Simulation summary

| Crystal | Case | Method | Shortest bond from adsorbate P to surface Ge [Å] | Largest change in P-H bond length on adsorption [Å] |
|---|---|---|---|---|
| PH3 on an unpassivated rutile GeO2(110) surface | molecular adsorption, coverage 0.93 nm⁻² | r²SCAN+rVV10 | 2.47 | -0.015 |